Computed values

Calculations on the barium americium osmium oxide Ba2AmOsO6 (space group Fm-3m) with r²SCAN yield a Ba 5p PDOS per atom integrated over occupied states of 5.9, a centre of gravity of the occupied Ba 5p states with respect to the Fermi energy of -13.13 eV, an Am 6d PDOS per atom integrated over occupied states of 1.4, a centre of gravity of the occupied Am 6d states with respect to the Fermi energy of -4.60 eV, an Am 5f PDOS per atom integrated over occupied states of 6.2 and a centre of gravity of the occupied Am 5f states with respect to the Fermi energy of -1.16 eV. Calculations on C16H9BCl4F2N2O (space group P-1) with r2SCAN+rVV10 yield a C 2p PDOS per atom integrated over occupied states of 2.7, a normalized first moment of the occupied C 2p projected density of states about the VBM of -5.38 eV, a H 1s PDOS per atom integrated over occupied states of 0.7, a normalized first moment of the occupied H 1s projected density of states about the VBM of -6.13 eV, a B 2p PDOS per atom integrated over occupied states of 1.1 and a normalized first moment of the occupied B 2p projected density of states about the VBM of -7.28 eV. Calculations on the strontium gallium uranium oxide SrGaUO5 (space group C2/c) with r2SCAN+U yield a Ga 4s PDOS per atom integrated over occupied states of 0.5, a normalized first moment of the occupied Ga 4s projected density of states about the VBM of -6.64 eV, a Ga 4p PDOS per atom integrated over occupied states of 0.8, a normalized first moment of the occupied Ga 4p projected density of states about the VBM of -4.02 eV, a U 6d PDOS per atom integrated over occupied states of 1.6 and a normalized first moment of the occupied U 6d projected density of states about the VBM of -3.95 eV. With r²SCAN, we obtain for the scandium rhodium phosphide ScRhP (space group P2_1/m) a Sc 3d PDOS per atom integrated over occupied states of 1.9, a centre of gravity of the occupied Sc 3d states with respect to the Fermi energy of -2.45 eV, a Rh 4d PDOS per atom integrated over occupied states of 8.4, a centre of gravity of the occupied Rh 4d states with respect to the Fermi energy of -2.90 eV, a P 3p PDOS per atom integrated over occupied states of 3.8 and a centre of gravity of the occupied P 3p states with respect to the Fermi energy of -4.37 eV. With r²SCAN, we obtain for the hafnium iridium gallium germanide Hf3Ir3GaGe2 (space group P-62m) a Hf 5d PDOS per atom integrated over occupied states of 3.0, a centre of gravity of the occupied Hf 5d states with respect to the Fermi energy of -3.19 eV, an Ir 5d PDOS per atom integrated over occupied states of 8.0, a centre of gravity of the occupied Ir 5d states with respect to the Fermi energy of -3.52 eV, a Ga 4s PDOS per atom integrated over occupied states of 1.1 and a centre of gravity of the occupied Ga 4s states with respect to the Fermi energy of -8.02 eV. With r²SCAN, we obtain for the La-Rh-Zn compound LaRhZn (space group Pnma) a La 5d PDOS per atom integrated over occupied states of 2.4, a centre of gravity of the occupied La 5d states with respect to the Fermi energy of -2.42 eV, a La 4f PDOS per atom integrated over occupied states of 0.2, a centre of gravity of the occupied La 4f states with respect to the Fermi energy of -1.82 eV, a Rh 4d PDOS per atom integrated over occupied states of 8.5 and a centre of gravity of the occupied Rh 4d states with respect to the Fermi energy of -2.28 eV. With r²SCAN, we obtain for the Ti-V-Ru compound TiVRu2 (space group P4/mmm) a Ti 3d PDOS per atom integrated over occupied states of 2.8, a centre of gravity of the occupied Ti 3d states with respect to the Fermi energy of -3.10 eV, a V 3d PDOS per atom integrated over occupied states of 3.7, a centre of gravity of the occupied V 3d states with respect to the Fermi energy of -2.71 eV, a Ru 4d PDOS per atom integrated over occupied states of 7.3 and a centre of gravity of the occupied Ru 4d states with respect to the Fermi energy of -3.45 eV. With r²SCAN, we obtain for the Nb-Rh-Zn compound NbRhZn2 (space group Pmmn) a Nb 4d PDOS per atom integrated over occupied states of 4.6, a centre of gravity of the occupied Nb 4d states with respect to the Fermi energy of -2.69 eV, a Rh 4d PDOS per atom integrated over occupied states of 8.4, a centre of gravity of the occupied Rh 4d states with respect to the Fermi energy of -3.38 eV, a Zn 3d PDOS per atom integrated over occupied states of 9.9 and a centre of gravity of the occupied Zn 3d states with respect to the Fermi energy of -7.73 eV. With r²SCAN, we obtain for the strontium palladium titanium oxide Sr2PdTiO6 (space group P2_1/c) a Pd 4d PDOS per atom integrated over occupied states of 7.8, a normalized first moment of the occupied Pd 4d projected density of states about the VBM of -4.06 eV, a Ti 3d PDOS per atom integrated over occupied states of 2.0, a normalized first moment of the occupied Ti 3d projected density of states about the VBM of -3.46 eV, an O 2p PDOS per atom integrated over occupied states of 5.0 and a normalized first moment of the occupied O 2p projected density of states about the VBM of -2.45 eV. Calculations on rubidium dihydrogen phosphite (space group P2_1/c) with r²SCAN yield a Rb 4p PDOS per atom integrated over occupied states of 6.0, a normalized first moment of the occupied Rb 4p projected density of states about the VBM of -7.89 eV, a H 1s PDOS per atom integrated over occupied states of 0.7, a normalized first moment of the occupied H 1s projected density of states about the VBM of -4.34 eV, a P 3p PDOS per atom integrated over occupied states of 1.5 and a normalized first moment of the occupied P 3p projected density of states about the VBM of -4.75 eV. With r²SCAN, we obtain for Pt7GaGe2Bi2 (space group I4/mmm) a Bi 6p PDOS per atom integrated over occupied states of 3.0 and a centre of gravity of the occupied Bi 6p states with respect to the Fermi energy of -3.56 eV. With r²SCAN, we obtain for Na3ScP2O8 (space group C2/m) a Sc 3d PDOS per atom integrated over occupied states of 1.1, a normalized first moment of the occupied Sc 3d projected density of states about the VBM of -3.57 eV, a P 3p PDOS per atom integrated over occupied states of 1.1, a normalized first moment of the occupied P 3p projected density of states about the VBM of -4.98 eV, an O 2p PDOS per atom integrated over occupied states of 5.1 and a normalized first moment of the occupied O 2p projected density of states about the VBM of -2.67 eV. Calculations on Ti8C3O3N (space group R-3m) with r²SCAN yield a N 2p PDOS per atom integrated over occupied states of 4.1 and a centre of gravity of the occupied N 2p states with respect to the Fermi energy of -5.84 eV. Calculations on the Sc-Mg-Zr compound ScMg2Zr4 (space group Cmmm) with r²SCAN yield a Sc 3d PDOS per atom integrated over occupied states of 1.8, a centre of gravity of the occupied Sc 3d states with respect to the Fermi energy of -1.03 eV, a Zr 4d PDOS per atom integrated over occupied states of 3.2 and a centre of gravity of the occupied Zr 4d states with respect to the Fermi energy of -1.39 eV. Calculations on SrSb2S4 (space group Cc) with r2SCAN+rVV10 yield a Sb 5s PDOS per atom integrated over occupied states of 1.9, a normalized first moment of the occupied Sb 5s projected density of states about the VBM of -8.05 eV, a Sb 5p PDOS per atom integrated over occupied states of 2.3, a S 3p PDOS per atom integrated over occupied states of 4.8 and a normalized first moment of the occupied S 3p projected density of states about the VBM of -2.42 eV. Calculations on the cobalt platinum telluride Co2PtTe6 (space group P-31m) with r2SCAN+rVV10 yield a Co 3d PDOS per atom integrated over occupied states of 8.0, a centre of gravity of the occupied Co 3d states with respect to the Fermi energy of -1.64 eV, a Pt 5d PDOS per atom integrated over occupied states of 8.9, a centre of gravity of the occupied Pt 5d states with respect to the Fermi energy of -4.00 eV, a Te 5s PDOS per atom integrated over occupied states of 1.9 and a centre of gravity of the occupied Te 5s states with respect to the Fermi energy of -11.59 eV. With r²SCAN, we obtain for the Mg-Rh-Sn compound Mg5Rh6Sn (space group Cmmm) a Rh 4d PDOS per atom integrated over occupied states of 8.8, a centre of gravity of the occupied Rh 4d states with respect to the Fermi energy of -1.92 eV, a Sn 5s PDOS per atom integrated over occupied states of 1.3, a centre of gravity of the occupied Sn 5s states with respect to the Fermi energy of -8.24 eV, a Sn 5p PDOS per atom integrated over occupied states of 2.9 and a centre of gravity of the occupied Sn 5p states with respect to the Fermi energy of -3.81 eV. Calculations on La3CS2 (space group Fddd) with r²SCAN yield a La 5d PDOS per atom integrated over occupied states of 1.9, a La 4f PDOS per atom integrated over occupied states of 0.2, a centre of gravity of the occupied La 4f states with respect to the Fermi energy of -2.39 eV, a C 2p PDOS per atom integrated over occupied states of 3.2, a centre of gravity of the occupied C 2p states with respect to the Fermi energy of -1.46 eV and a S 3p PDOS per atom integrated over occupied states of 4.6. With r²SCAN, we obtain for the Y-Ir-Sn compound Y3IrSn3 (space group C2/m) a Sn 5p PDOS per atom integrated over occupied states of 2.9 and a centre of gravity of the occupied Sn 5p states with respect to the Fermi energy of -2.73 eV. With r²SCAN, we obtain for Li4Be3P3O12I (space group P-43n) a P 3p PDOS per atom integrated over occupied states of 1.1, a normalized first moment of the occupied P 3p projected density of states about the VBM of -6.01 eV, an O 2p PDOS per atom integrated over occupied states of 5.1, a normalized first moment of the occupied O 2p projected density of states about the VBM of -3.59 eV, an I 5p PDOS per atom integrated over occupied states of 5.6 and a normalized first moment of the occupied I 5p projected density of states about the VBM of -0.06 eV. With r²SCAN, we obtain for the sodium cerium bismuth sulfide Na2CeBiS4 (space group P2/m) a S 3p PDOS per atom integrated over occupied states of 4.8 and a normalized first moment of the occupied S 3p projected density of states about the VBM of -3.25 eV. With r²SCAN, we obtain for the potassium cadmium phosphide KCd4P3 (space group R-3m) a K 3p PDOS per atom integrated over occupied states of 6.0, a normalized first moment of the occupied K 3p projected density of states about the VBM of -14.40 eV, a Cd 4d PDOS per atom integrated over occupied states of 10, a normalized first moment of the occupied Cd 4d projected density of states about the VBM of -8.88 eV, a P 3p PDOS per atom integrated over occupied states of 4.7 and a normalized first moment of the occupied P 3p projected density of states about the VBM of -2.38 eV. Calculations on InMo6S8 (space group R-3) with r²SCAN yield an In 5s PDOS per atom integrated over occupied states of 1.3, a centre of gravity of the occupied In 5s states with respect to the Fermi energy of -5.05 eV, an In 5p PDOS per atom integrated over occupied states of 1.3, a Mo 4d PDOS per atom integrated over occupied states of 5.2, a centre of gravity of the occupied Mo 4d states with respect to the Fermi energy of -2.68 eV and a S 3p PDOS per atom integrated over occupied states of 4.5. Calculations on La4GeSbN (space group Cmcm) with r2SCAN+rVV10 yield a La 5d PDOS per atom integrated over occupied states of 1.9, a centre of gravity of the occupied La 5d states with respect to the Fermi energy of -2.22 eV, a La 4f PDOS per atom integrated over occupied states of 0.2, a centre of gravity of the occupied La 4f states with respect to the Fermi energy of -1.96 eV, a Ge 4s PDOS per atom integrated over occupied states of 1.4 and a centre of gravity of the occupied Ge 4s states with respect to the Fermi energy of -7.81 eV. With r²SCAN, we obtain for NaGaS2O8 (space group C2/m) a Ga 4s PDOS per atom integrated over occupied states of 0.5, a normalized first moment of the occupied Ga 4s projected density of states about the VBM of -8.61 eV, a Ga 4p PDOS per atom integrated over occupied states of 0.9, a normalized first moment of the occupied Ga 4p projected density of states about the VBM of -6.77 eV, a S 3p PDOS per atom integrated over occupied states of 1.2 and a normalized first moment of the occupied S 3p projected density of states about the VBM of -6.32 eV. With r²SCAN, we obtain for CuCdAlS3 (space group Cm) a Cu 3d PDOS per atom integrated over occupied states of 9.8, a normalized first moment of the occupied Cu 3d projected density of states about the VBM of -1.61 eV, a Cd 4d PDOS per atom integrated over occupied states of 10, a normalized first moment of the occupied Cd 4d projected density of states about the VBM of -9.09 eV, an Al 3p PDOS per atom integrated over occupied states of 1.6 and a S 3p PDOS per atom integrated over occupied states of 5.0. Calculations on the Rh-Ir-Zn compound Rh2IrZn8 (space group Immm) with r²SCAN yield a Rh 4d PDOS per atom integrated over occupied states of 8.9, a centre of gravity of the occupied Rh 4d states with respect to the Fermi energy of -2.34 eV, an Ir 5d PDOS per atom integrated over occupied states of 8.6, a centre of gravity of the occupied Ir 5d states with respect to the Fermi energy of -2.74 eV, a Zn 3d PDOS per atom integrated over occupied states of 10 and a centre of gravity of the occupied Zn 3d states with respect to the Fermi energy of -7.42 eV. Calculations on the hafnium iron antimonide HfFeSb (space group P-62m) with r²SCAN yield a Hf 5d PDOS per atom integrated over occupied states of 3.4, a centre of gravity of the occupied Hf 5d states with respect to the Fermi energy of -2.94 eV, a Fe 3d PDOS per atom integrated over occupied states of 6.9, a centre of gravity of the occupied Fe 3d states with respect to the Fermi energy of -2.52 eV, a Sb 5s PDOS per atom integrated over occupied states of 1.4 and a centre of gravity of the occupied Sb 5s states with respect to the Fermi energy of -11.26 eV. With r2SCAN+rVV10, we obtain for the rubidium cerium uranium sulfide Rb3CeU2S6 (space group C2/m) a U 5f PDOS per atom integrated over occupied states of 3.1, a normalized first moment of the occupied U 5f projected density of states about the VBM of -0.46 eV, a S 3p PDOS per atom integrated over occupied states of 4.8 and a normalized first moment of the occupied S 3p projected density of states about the VBM of -3.66 eV. Calculations on lithium tetrachloroaluminate (space group P2_1/c) with r²SCAN yield an Al 3p PDOS per atom integrated over occupied states of 1.5, a Cl 3p PDOS per atom integrated over occupied states of 5.5 and a normalized first moment of the occupied Cl 3p projected density of states about the VBM of -1.25 eV. Calculations on Al2Cu2Ni2TiZr (space group P-4m2) with r²SCAN yield a Cu 3d PDOS per atom integrated over occupied states of 9.7, a centre of gravity of the occupied Cu 3d states with respect to the Fermi energy of -3.64 eV, an Al 3p PDOS per atom integrated over occupied states of 2.7 and a centre of gravity of the occupied Al 3p states with respect to the Fermi energy of -3.22 eV. Calculations on BaU2N4 (space group Fd-3m) with r²SCAN yield a Ba 5p PDOS per atom integrated over occupied states of 5.9, a normalized first moment of the occupied Ba 5p projected density of states about the VBM of -12.80 eV, a U 6d PDOS per atom integrated over occupied states of 1.8, a normalized first moment of the occupied U 6d projected density of states about the VBM of -3.50 eV, a U 5f PDOS per atom integrated over occupied states of 2.7 and a normalized first moment of the occupied U 5f projected density of states about the VBM of -1.51 eV.